Calculated properties

Within PBEsol on rescaled r2SCAN geometries, Br trapped at a vacancy of Al in Ni2Al3 [P-3m1] (the lowest of the inequivalent Al sites, Br next to 5 Ni and 3 Al, including the vacancy's formation, Br taken from Br2 gas, removed Al referred to the pure element) (remark: not checked against measurements) is found to have a solution energy without ZPE correction of 2.65 eV and a dissolution energy with r2SCAN zero-point correction of 2.66 eV. An N atom (in C2H6N; bonded to 2 C, and to Ge of the surface) of the adsorbed product of the step ZrCp(NMe2)3 → Zr(C5H5)(NMe2)2* + NMe2* on bare Ge(100), with buckled dimers (p(2×2)) (coverage 0.78 per nm²) was studied in PBEsol ΔSCF on r2SCAN+rVV10 geometries (remark: not checked against measurements; the product may have lower forms), where its N 1s chemical shift relative to N bonded to 2 C and Zr in gaseous cyclopentadienyltris(dimethylamido)zirconium, averaged over 3 such atoms equals -0.36 eV. Within r2SCAN+rVV10, a C atom (bonded to 2 O and C, and to Si of the surface) of intact adsorbed acetic acid on adsorbate-free Si(111) (2×2) surface with adatoms and rest atoms (surface coverage 0.65 nm⁻²) (remark: the real surface's full reconstruction is left out; at best metastable, as a reacted form is lower; a bond of the surface opens) is found to have a distance from C to its nearest bonded O neighbour of 1.41 Å, a distance from C to its farthest bonded O neighbor of 1.43 Å, a carbon–carbon bond length of 1.51 Å, a d(C–Si_surf) of 1.97 Å and a z − z(top heavy atom of the adsorbate-free surface) of 0.8 Å. Within r2SCAN on r2SCAN+rVV10 geometries, P-doped γ-InSe (space group R3m), 3.12% P on the Se sublattice, 5.3×10²⁰ cm⁻³ (bulk van der Waals crystal, ordered neutral dopants on the site next to 3 In in the layer's lower half along z, lattice fixed at undoped-host r2SCAN+rVV10 values, 3m site, without spin-orbit coupling) (remark: the same calculation in HSE06 missed its lab check; another form is close in energy, and other methods may prefer it) is found to have a calculated change in E_g on adding as many holes to the undoped host in jellium of 0.017 eV, an absorption-edge upshift ΔE (undoped host + jellium, same hole concentration p) of 0.627 eV, a Drude effective mass of the pure host with as many valence-band holes on a homogeneous negative background of 0.551 m_e and an unscreened plasma energy of the undoped host at the same hole concentration with a jellium background of 1.15 eV. An O atom (bonded to 2 In and 1 Ga; 3.56 Å from the defect) at an O vacancy (charge +2; the missing O was bonded to 3 In and 1 Zn; nearest metals In at 2.5 Å, In at 2.6 Å, Zn at 2.7 Å, In at 2.9 Å and In at 3.4 Å) in amorphous In-Ga-Zn oxide (In:Ga:Zn = 3:1:1) was studied in r2SCAN (remark: such values missed their lab check; a learned potential made the glass), where its electric quadrupole coupling constant C_Q of the O-17 nucleus equals 6.21 MHz and its asymmetry η_Q of the quadrupole coupling tensor equals 0.30. the gas-phase ligand exchange Zr(N(CH3)2)4 + Zn(C2H5)2 → Zr(N(CH3)2)3(C2H5) + Zn(N(CH3)2)(C2H5) was studied in ωB97M-V//ωB97X-D3(BJ) (remark: not checked against measurements), where its enthalpy change of the reaction at 298 K equals 70.5 kJ/mol, its Δ_rG(100 °C, 1 bar) equals 66.0 kJ/mol, its Δ_rG(200 °C, 1 bar) equals 64.2 kJ/mol, its Δ_rG(300 °C, 1 bar) equals 62.3 kJ/mol and its Δ_rG(400 °C, 1 bar) equals 60.3 kJ/mol. the reaction Cu(acac)2(g) + 2 AlH3(N(CH3)3)(g) → Cu(s) + 2 AlH2(acac)(g) + 2 N(CH3)3(g) + H2(g) (acac: acetylacetonate) was studied in optB88-vdW//rev-vdW-DF2 (remark: this method missed its lab check, putting depositions too far uphill), where its reaction energy (electronic) equals -3.29 eV, its Δ_rG at 200 °C, p_i = 1 bar for every gas equals -4.71 eV, its Δ_rG at 300 °C, p_i = 1 bar for every gas equals -4.98 eV and its Δ_rG at 400 °C, p_i = 1 bar for every gas equals -5.24 eV. gaseous RhOF (name: fluorooxorhodium) was studied in G0W0@ωB97X-D3(BJ)//ωB97X-D3(BJ) (remark: not checked against measurements), where its ionization energy of occupied level 1, counted from the highest, degenerate levels grouped equals 10.4 eV, its ionization energy of occupied level 2, counted from the highest, degenerate levels grouped equals 11.1 eV, its ionization energy of occupied level 3, counted from the highest, degenerate levels grouped equals 11.8 eV, its ionization energy of occupied level 4, counted from the highest, degenerate levels grouped equals 12.4 eV, its ionization energy of occupied level 5, counted from the highest, degenerate levels grouped equals 12.8 eV and its ionization energy of occupied level 6, counted from the highest, degenerate levels grouped equals 13.2 eV. Pd solute in zirconium monocarbide [Fm3̄m, #225] (element-rich limits at μ_i = μ_i(pure element) or where a vacancy formation energy reaches zero, other compounds neglected) was studied in optB86b-vdW on r2SCAN geometries (remark: not checked against measurements), where its equilibrium interstitial diffusion activation energy Q in the Zr-rich limit, measured from its lowest-energy site equals 5.73 eV and its equilibrium interstitial diffusion activation energy Q in the C-rich limit, measured from its lowest-energy site equals 4.63 eV. Within ωB97M-V/C-PCM//B3LYP-D4, the gallium silicate model compound SiF₃-OGa(OH)₂(H₂O) undergoing Si–O cleavage by HF₂⁻ in aqueous medium (with 3 extra explicit water molecules and 1 M etchant, via an associative route other than the lowest route identified) (remark: this method missed its lab check; the metal has fewer neighbors than in many solids, so may react far more easily than its film; the metal may hold too few waters; forms with a further bridge, which can be much lower, were left out) is found to have an activation free energy at 25 °C (largest rise from the reactants or any earlier minimum) of 54.7 kJ/mol. A defect pair of an In atom occupying a Hf lattice site and a Nb atom occupying a Hf lattice site in baddeleyite-type hafnium dioxide (charge +1, spin 1/2, about C1 symmetry, nucleus: In with 7 O at 2.09 to 2.34 Å, part of the defect, 2.21 Å from the atom with the most spin) was studied in r2SCAN on HSE06 geometries, where its ¹¹⁵In nuclear quadrupole coupling constant equals 101 MHz and its net unpaired spin inside the atomic Voronoi polyhedron equals -0.004 electrons. An In atom (bonded to 5 O; to 6 O without the defect; 2.58 Å from the defect) at an O vacancy with two H 2.1 and 4.1 Å away (charge +2; as one H on metal and a hydroxyl; the missing O was bonded to 1 In and 2 Ga; the metals nearest to the vacant site are Ga at 2.4 Å, In at 2.5 Å, Ga at 2.6 Å, In at 3.2 Å and In at 3.3 Å) in amorphous In-Ga-Zn oxide (In:Ga:Zn = 3:2:1) was studied in r2SCAN (remark: not checked against measurements; a learned potential made the glass; without the cell's charged background, about 0.2 eV higher per unit of positive charge; with the core hole its sign may differ), where its In 1s BE shift (initial state only) vs. mean In BE of the defect-free film equals 0.43 eV and its defect-induced initial-state shift in the In 1s binding energy of the same atom equals 0.10 eV. Within r2SCAN + T-matrix and Boltzmann transport, the C interstitial in beta-gallia [C2/m, #12] (+4 charge state, 1 × 10²⁰ defects per cm³, excluding scattering by free carriers, isotropic average) (remark: this method missed its lab check on dopants that give free carriers; the defect's scattering is probably a little low) is found to have a κ_L at 200 K of 12.3 W m⁻¹ K⁻¹, a κ_L at 400 K of 7.85 W m⁻¹ K⁻¹ and a κ_L at 600 K of 5.91 W m⁻¹ K⁻¹. an intermediate of the gas-phase ligand exchange Co(Me-amd)2 + AlH3 → CoH(Me-amd) + AlH2(Me-amd) (quartet, with both the old and the new bonds; Me-amd: N,N'-dimethylacetamidinate) was studied in ωB97X-D3(BJ), where its integrated spin density on the atoms of reactant 1 equals 2.87. A Hf atom (bonded to 6 O at 2.02 to 2.32 Å and 2 F at 2.14 to 2.50 Å; bonded to the added F; 0.2 Å into the amorphous HfO2 from the interface) at an O vacancy with added 2 F (charge 0; 0.2 Å into the amorphous HfO2 from the interface) in a stack of amorphous HfO2 on amorphous InGa3Zn2O8 was studied in PBEsol ΔSCF on HSE06 geometries (remark: atoms' shifts narrowly missed their lab check; one small model of the interface; includes a wider rearrangement of the stack; a lower structure may be missing; the frozen core made Hf's shifts 21% too large in test molecules), where its Hf 4f CLS vs. the same atom with the defect absent equals 0.43 eV, its initial-state part of the defect-induced Hf 4f BE shift (same atom, with vs. without the defect) equals 0.41 eV and its final-state component of the Hf 4f CLS vs. the same atom in the defect-free cell equals 0.02 eV. A surface Mo atom (bonded to H and 10 Mo, and to C and Hf of the adsorbate; 0.2 Å above the adsorbate-free surface's top heavy atom) beside reacted Hf(MeCp)2Me(OMe) (rearranged) on clean Mo(110) (surface coverage 0.65 nm⁻²) was studied in r2SCAN on r2SCAN+rVV10 geometries (remark: other products may be lower), where its Mo Bader charge (ground state) equals 0.20 e and its QTAIM charge of Mo in the presence of the core hole, including the hole's charge equals -0.26 e. Within rev-vdW-DF2, I-precovered Ir(111) (4.8 I per nm²) with adsorbed CH₃CHI (lateral cell area: 1.03 nm²) (remark: an adsorbed state may be short-lived) is found to have a Bader charge on the adsorbate (net) of 0.01 e, a ΔWF on adsorption of 0.09 eV and a maximum harmonic vibrational wavenumber of the adsorbate of 3014 cm⁻¹. Within PBEsol at r2SCAN's lattice, a defect pair of a Ga atom occupying an Al lattice site and the H interstitial in θ-aluminium oxide (charge +1, C1 symmetry, local vibrational mode: the 3rd highest of 3, a bend or wag of H across its bonds to O and O) is found to have an ω_harm (100-site cell, 1 k-point) of 1413 cm⁻¹. An indium–oxygen divacancy in c-indium sesquioxide (6-coordinate In site, mean In–O bond length 2.19 Å, spin-only moments 1 μB (charge +2) and 0 μB (charge +1)) was studied in DD-r2SCAN (remark: one charge is never the lowest (negative U); such values missed their lab check), where its reorganisation energy λ for q = +2, starting at the q = +1 equilibrium geometry equals 1.49 eV, its Huang–Rhys factor S for relaxation in charge state +2 from the geometry of charge state +1 equals 42, its effective vibrational energy ħΩ of the charge +2 state along the +2/+1 configuration coordinate equals 33 meV, its reorganisation energy λ for q = +1, starting at the q = +2 equilibrium geometry equals 1.53 eV, its Huang–Rhys factor S for relaxation in charge state +1 from the geometry of charge state +2 equals 45 and its effective vibrational energy ħΩ of the charge +1 state along the +2/+1 configuration coordinate equals 31 meV. A Zn atom (bonded to 4 O; 3.87 Å from the defect) at an O vacancy (charge 0; the missing O was bonded to 2 Ga and 1 Zn; nearest metals Ga at 1.5 Å, Ga at 1.7 Å, Zn at 2.5 Å, Ga at 3.5 Å and Ga at 3.8 Å) in amorphous Ga-Zn oxide (Ga:Zn = 1:1) was studied in LAK on r2SCAN geometries (remark: such values missed their lab check; a learned potential made the glass), where its ⁶⁷Zn quadrupolar coupling constant C_Q equals 26.5 MHz. gaseous AlCl3(NH3) (name: amminetrichloroaluminium) was studied in binary-encounter-Bethe (BEB) theory on G0W0 levels//ωB97X-D3(BJ) (remark: not checked against measurements), where its total EI cross section (100 eV) equals 15.3 Å², its total EI cross section (200 eV) equals 11.8 Å², its total EI cross section (500 eV) equals 6.70 Å² and its total EI cross section (1000 eV) equals 4.01 Å². Within harmonic transition-state theory on r2SCAN+rVV10//rev-vdW-DF2, BH₃* → BH₂* + H* on acac-precovered Rh(211) (1.7 acac/nm²) (1.78 nm² cell, acac: acetylacetonate) (remark: the same calculation in rev-vdW-DF2 missed its lab check on clean surfaces' barriers; any barrier to entering the layer is left out; the slab's lower magnetic state isn't used) is found to have a base-10 logarithm of the reaction probability per incident gas molecule at 300 °C, if not blocked by the layer of 0.0. Within transition-state theory on PBEsol with r2SCAN+rVV10's prefactor, a single Sn atom adsorbed on W(110) (remark: the same calculation in r2SCAN+rVV10 missed its lab check on barriers) is found to have a per-path rate constant for hopping in the lowest-barrier direction at 25 °C of 34000 s⁻¹, a per-path rate constant for hopping in the lowest-barrier direction at 100 °C of 1.2e+06 s⁻¹, a per-path rate constant for hopping in the lowest-barrier direction at 250 °C of 7.6e+07 s⁻¹ and a per-path rate constant for hopping in the lowest-barrier direction at 400 °C of 7.5e+08 s⁻¹. Within harmonic transition-state theory on rev-vdW-DF2, Ta(CH₃O)₃(NH₂)* → Ta(CH₃O)₂(NH₂)* + CH₃O* on the N-terminated ε-TaN(101̄1) surface (remark: this method missed its lab check on barriers) is found to have a log10(k_1/s⁻¹), forward step, T = 200 °C of 5.8, a log10(k_1/s⁻¹), forward step, T = 300 °C of 7.2, a log10(k_1/s⁻¹), forward step, T = 400 °C of 8.2 and a base-10 logarithm of the per-site reverse rate constant in s⁻¹ at 300 °C and unit coverages of 4.5.